First-principles data

With PBEsol on r2SCAN geometries, we obtain for Be migration by the vacancy mechanism in Nb2N (P-31m) (on Nb's site, paired with a vacancy of Nb) (remark: not checked against measurements) a solute-vacancy binding energy (positive if they attract) of 0.30 eV. Calculations on the complex formed by a S substitutional on C and an O substitutional on C in 4H-CSi (lowest-energy structure taken separately for each charge) with r2SCAN (remark: not checked against measurements) yield a relaxation volume (charge +1, Fermi level at the valence band top) of 11.8 Å³, a relaxation volume (charge +1, Fermi level at the conduction band bottom) of 12.2 Å³, a slope of the formation energy with tensile biaxial strain in the (001) plane (charge +1, Fermi level at the valence band top) of -354 meV/%, a slope of the formation energy with tensile strain under uniaxial stress along [100] (charge +1, Fermi level at the valence band top, minimum over orientations) of -255 meV/% and a slope of the formation energy with tensile strain under uniaxial stress along [100] (charge +1, Fermi level at the valence band top, maximum over orientations) of -62 meV/%. With HSE06, we obtain for Zn on Al's site next to a vacancy of Al in wurtzite AlN (P63mc) (charge 0, spin 1, about Cs symmetry, nucleus: N with 3 Al at 1.88 to 1.90 Å, 3.55 Å from the atom with the most spin, mean of 2 alike) (remark: the ground state is unsure; may be spin-contaminated) a net p spin on the atom (in its PAW sphere) of 0.522 electrons. Calculations on gaseous Mn(MeCp)(CO)3 (name: tricarbonyl(methylcyclopentadienyl)manganese) with G0W0@ωB97X-D3(BJ)//ωB97X-D3(BJ) (remark: not checked against measurements) yield a binding energy of occupied level 13 (counted from the highest, with levels of like energy grouped) of 17.3 eV, a binding energy of occupied level 14 (counted from the highest, with levels of like energy grouped) of 18.2 eV, a binding energy of occupied level 15 (counted from the highest, with levels of like energy grouped) of 18.2 eV, a binding energy of occupied level 16 (counted from the highest, with levels of like energy grouped) of 18.3 eV, a binding energy of occupied level 17 (counted from the highest, with levels of like energy grouped) of 18.6 eV and a binding energy of occupied level 18 (counted from the highest, with levels of like energy grouped) of 18.8 eV. With DD-PBE0 on HSE06 geometries, we obtain for Nb on Al's site in α-Al2O3 (R-3c) (charge -1, spin 3/2, about C3 symmetry, nucleus: Al with 6 O at 1.84 to 2.01 Å, 3.52 Å from the atom with the most spin, mean of 3 alike) a quadrupole coupling eQVzz/h of ²⁷Al of -7.22 MHz and a net spin on the atom (in its Voronoi cell) of 0.004 electrons. Calculations on the reaction of the F⁻ anion with GeH$_{2}$(SiH$_{3}$)–OH (model compound for SiGe) that cleaves the Ge–O linkage in water (3 additional explicit water molecules, 1 M etchant, associative mechanism) with r2SCAN-D4/SMD//B3LYP-D4 (remark: this method missed its lab check; rough, as its top isn't a saddle) yield a log10 of the Eyring rate per bond in s⁻¹ (25 °C, 1 mol/L of etchant) of -1.4. Calculations on N$_{2}$H$_{4}$(ads) → 2 NH$_{2}$(ads) on Mo(321) with 6.3 preadsorbed Br atoms per nm² (cell cross-section 1.11 nm^2) with harmonic transition-state theory on r2SCAN+rVV10//rev-vdW-DF2 (remark: the same calculation in rev-vdW-DF2 missed its lab check on clean surfaces' barriers; any barrier to entering the layer is left out) yield a log10 of the reaction probability per collision from the gas (300 °C, if the layer doesn't block it) of 0.0. With HSE06-D3(BJ)//r2SCAN+rVV10, we obtain for the reaction OH* + CF3COOH → O2CCF3* + H2O (surface group's replacement) on hydroxylated anatase TiO$_{2}$(001), OH_t density = 4.7 nm⁻² (t = terminal) (periodic surface cell, 1.28 nm²) (remark: not checked against measurements; a higher saddle may lie on the way; the saddle covers only a later part of the step; the saddle covers only part of the step) a reverse barrier (from the adsorbed products) of -0.04 eV. With LDA on r2SCAN+rVV10 geometries, we obtain for a polar Pca2_1 Hf$_{0.5}$Zr$_{0.5}$O$_{2}$(001) slab between the Ta faces of two TaN(111) electrodes shorted together (8 cation planes thick, ordered alloy, rock-salt TaN strained to fit the film, abrupt single-domain model, polarization counted from cubic fluorite, with 1/2 O removed and 1/2 N added for each outermost cation at its top interface, polarized away from the top interface) (remark: the same calculation in HSE06 missed its lab check; an electrode reconstructed) an electron barrier (interface that the polarization points away from) of 1.12 eV, an electron barrier (interface that the polarization points toward) of 1.55 eV, a hole barrier (interface that the polarization points away from) of 2.88 eV and a hole barrier (interface that the polarization points toward) of 2.45 eV. With transition-state theory on rev-vdW-DF2//r2SCAN+rVV10, we obtain for the reaction CH3* + H* → CH4(g) (recombinative desorption) at facing atoms of two dimer rows (Si-CH3 and Si-H) on otherwise H-covered Si(001)-2×1 (2.36 nm² cell) (remark: r2SCAN+rVV10 missed its lab check on barriers) a log10 of the rate constant of crossing the barrier in s⁻¹ (400 °C) of -6.8, a log10 of the rate constant of crossing the barrier in s⁻¹ (600 °C) of -2.3, a log10 of the rate constant of crossing the barrier in s⁻¹ (800 °C) of 0.5 and a log10 of the rate constant of crossing the barrier in s⁻¹ (1000 °C) of 2.4. Calculations on BCl3 adsorbed on bare NiO(100) (coverage 0.73 per nm², intact) with r2SCAN+rVV10 (remark: no Hubbard U) yield a shortest bond from adsorbate Cl to surface Ni of 2.34 Å, a shortest bond from adsorbate B to surface O of 1.43 Å and a largest change in B-Cl bond length on adsorption of 0.182 Å. Calculations on the etch step (*Ge)2GeBr2 → the surface without it + GeBr2(g) (GeBr2 leaving; once the site has reacted with 1 HBr) on H-terminated Ge(100)-(2×1) (one H per dimer atom) (supercell cross-section 1.28 nm²) with RPBE//r2SCAN+rVV10 (remark: r2SCAN+rVV10 missed its lab check on barriers; a lower path may exist; no saddle was found) yield an activation barrier of 0.65 eV. Calculations on Zr segregated to the coincidence interface between Cu(001) and TiN(001) (1 solute per 0.83 nm², 13:9 surface unit cell match, twist angle 33.7°, TiN strain 1.5% and 1.5%) with RPBE (remark: the same calculation in r2SCAN missed its lab check; an idealized interface, with no sites tried inside the TiN) yield a Rice-Wang change in the work of separation per solute atom (negative if embrittling) (solute on the Cu fracture surface) of 1.29 eV. Calculations on the reaction Ga* + 3 HCl(g) + PEt3(g) → Ga vacancy holding 3 H + GaCl3(PEt3)(g) at a top Ga atom (originally bonded to 3 O) on bare β-Ga2O3(010) (1.37 nm² cell) with HSE06-D3(BJ)//r2SCAN+rVV10 (remark: not checked against measurements; the surface is metastable, as it has a lower form) yield an overall reaction energy per atom removed of -5.81 eV. Calculations on PtSSe on HfS$_{2}$ with the Se plane at the interface (Se-Pt-S upward), midway between AbC AbC and AbC BcA stacking (stacking listed bottom to top, anions in uppercase, layers strained to a common in-plane lattice constant) with rev-vdW-DF2 (remark: not checked against measurements; sensitive to the choice of valence shells) yield an energy relative to AbC AbC stacking of 24.39 meV per unit cell and an interlayer spacing between the facing atomic planes of 3.137 Å. With HSE06 on r2SCAN geometries, we obtain for an O atom (neighbours Ga at 1.85 Å (which has 4 O), Zn at 2.01 Å (2 O), In at 2.11 Å (5 O); 3.26 Å from the defect) at an O vacancy with one H 2.2 Å away (charge -1; as H on metal; the missing O was bonded to 1 Ga and 2 Zn; the metals nearest to the vacant site are Zn at 1.6 Å, Ga at 1.7 Å, Zn at 1.7 Å, Zn at 2.7 Å and Zn at 3.3 Å) in amorphous InGaZnO4 (remark: such values missed their lab check; a learned potential made the glass; it may ionize in a larger cell; metals trap two of the electrons, and in HSE06 such forms are almost never as stable as charge +1) a quadrupole coupling C_Q of ¹⁷O of 6.00 MHz and a field-gradient asymmetry η of 0.24. With r2SCAN, we obtain for a single Ni interstitial in low-density amorphous SiO$_{2}$ (+1 charge state, Fermi level at the middle of the gap, averaged over supercells using the most stable site in each) (remark: not checked against measurements; the glass is a bond-switching model) a solution energy (against bulk Ni) of 2.50 eV and a solution energy (against a free Ni atom) of -2.09 eV. With rev-vdW-DF2, we obtain for H$_{2}$O/Ir(111) precovered with hfac at a density of 1.9 nm⁻² (1.61 nm² cell, hfac: hexafluoroacetylacetonate) (remark: the layer rearranges into a higher form than its reference, and a lower one may exist) a shortest bond from adsorbate O to surface Ir of 2.19 Å and a longest O-H bond length within the adsorbate of 1.00 Å. With r2SCAN+rVV10, we obtain for the reaction O-H* + GeF4 → O-GeF3* + HF (first ligand exchange) on hydroxylated monoclinic HfO$_{2}$(-111), with 2.3 terminal OH and 2.3 bridging OH per nm² (slab area 1.31 nm² per cell) a highest occupied level of the slab (before the step, relative to vacuum) of -7.02 eV, a lowest unoccupied level of the slab (before the step, relative to vacuum) of -2.18 eV and a change in the cell's outward dipole (at the transition state, from the surface before the step) of -0.62 e Å. With HSE06, we obtain for an Ir substitutional on Si in zircon-type HfO$_{4}$Si (chemical potentials referenced to the elemental phases) (remark: a hybrid suits this metal reservoir poorly; not checked against measurements) a most stable charge with Fermi level in mid gap of 0.00 e, a formation energy with Fermi level at valence band top (charge +2) of 6.59 eV, a formation energy with Fermi level at valence band top (charge +1) of 7.97 eV, a formation energy with Fermi level at valence band top (charge -1) of 14.02 eV, a formation energy with Fermi level at valence band top (charge -2) of 19.08 eV and a formation energy with Fermi level at valence band top (charge -4) of 29.91 eV. Calculations on Si$_{2}$Cl$_{6}$ on unpassivated In$_{0.5}$Ga$_{0.5}$As(110) (not dissociated, surface concentration 0.69E14 cm-2) with r2SCAN+rVV10 (remark: the alloy is an ordered stand-in; at best metastable, as a reacted form is lower in r2SCAN+rVV10) yield a net Bader charge on the adsorbate of -0.40 e and a vacuum level shift on adsorption of 0.26 eV. Calculations on an ordered monolayer of C6H6O (R-OH → RO* + H*, R = phenyl, H* on a surface anion) on bare tetragonal SrTiO3(001), TiO2-ended with r2SCAN+rVV10 on rev-vdW-DF2 geometries (remark: this kind of calculation missed its lab check) yield a packing density with the lowest energy per molecule (out of 2.2, 3.3 and 4.95) of 2.20 molecules/nm². Calculations on Pt migration by the interstitial mechanism in C (Fd-3m) (path: the lowest for long-range travel, charge 0) with HSE06 yield a migration barrier of 4.76 eV. Calculations on the complex formed by a P substitutional on N and a P substitutional on N in wurtzite GaN (P6$_{3}$mc, no. 186) (charge +1, spin 1/2, about Cs symmetry, nucleus: Ga with 4 N at 1.94 to 1.96 Å, 3.3 Å from the atom with the most spin, mean of 2 alike) with PBEsol on HSE06 geometries (remark: this charge is never the stable one; the isotropic part lacks core polarization) yield an isotropic ⁶⁹Ga hyperfine coupling a of -6.97 MHz and an axial ⁶⁹Ga hyperfine coupling b (A∥ = a + 2b) of 1.15 MHz. Calculations on (Be_Zn)_4 in wurtzite ZnO, 16-f.u. cell (one quasi-random structure, cell and atomic positions fully optimized) with LDA (remark: not checked against measurements; the rock-salt cell is probably only metastable; the rock-salt cell is far from its ideal form; functionals give different forms of the rock-salt cell; the wurtzite cell's phonons weren't tested) yield an energy relative to the rock-salt phase of -318.6 meV per formula unit. Calculations on a single Ne atom on a pristine freestanding 1H-MoTe$_{2}$ monolayer (TS geometry for crossing the membrane) with HSE06-D3(BJ) on r2SCAN+rVV10 geometries yield a computed gap between the filled and empty levels at Γ (in a periodic sheet of 63 atoms) of 1.16 eV. Calculations on the gas-phase abstraction Ru(CH2CHCHCH2)(PhEt) + O → Ru(cyclo[C(CHCH3)CHCHCHCHCH])(CH2CHCHCH2) + OH (PhEt: ethylbenzene) with PW6B95-D3(BJ)//ωB97X-D3(BJ) (ωB97X-V for some structures) (remark: the same calculation in ωB97M-V missed its lab check on activation energies; the saddle lies below the separated products) yield an activation enthalpy at 298 K (from separated reactants, triplet path) of -126.9 kJ/mol. Calculations on a free-standing 1.3 nm thick (0001) film of TaN (P-6m2) (9 atomic layers, both faces Ta-terminated, with 6.7 F atoms/nm² adsorbed in an ordered layer on the top face) with RPBE on rescaled r2SCAN geometries (remark: a slightly lower magnetic state may exist) yield a density of states at the Fermi level (per atom of the conductor) of 0.233 states/(eV atom). With r2SCAN with semicore states, we obtain for an O atom (bonded to 2 In and 2 Zn at 1.95 to 2.18 Å) in amorphous In-Zn-O with In:Zn = 2:1 (quenched sample no. 7, free of defects) (remark: such values missed their lab check; a learned potential made the glass) a quadrupole coupling C_Q of ¹⁷O of 3.01 MHz. With HSE06, we obtain for interstitial O near the a-HfO$_{2}$/a-Al$_{2}$O$_{3}$ interface (on the a-Al$_{2}$O$_{3}$ side, 5.1 Å from interface 2, bonds: 2 O at charge +2, 3 Al at charge -2) (remark: one site in one model; its depth differs with its charge) a net spin moment (charge state +1) of 1 μB, a length of the O atom's shortest bond, to O (charge state +1) of 1.304 Å, an intrinsic atomic orbital (IAO) charge of the O atom (charge state +1) of -0.17 e and a largest Hirshfeld spin of one atom, on O (charge state +1) of 0.45 μB. With r2SCAN-D4//ωB97X-D3(BJ), we obtain for the gas-phase ion-pair formation e⁻ + GeMe2(NMe2) → GeMe2⁻ + NMe2⁺ (rearranged) + e⁻ (remark: not checked against measurements) a thermochemical threshold energy at 0 K of 7.34 eV. With rev-vdW-DF2, we obtain for the reaction Rh(CH2CHCHCH2)(Cp)* + O* → Rh(CH2CHCHCH2)* + cyclo[CH(O)CHCHCHCH]* on Rh(100) (remark: this method puts whole depositions too far uphill; an adsorbate's ring lies on the surface, and has nearly left its metal) a reaction energy (each species adsorbed separately) of 0.03 eV.